A 2D sheet of ordered GaSe0.5S0.5 (biaxial in-plane strain ε = +4%) was studied in PBEsol, where its theoretical lowest direct bandgap equals 1.338 eV.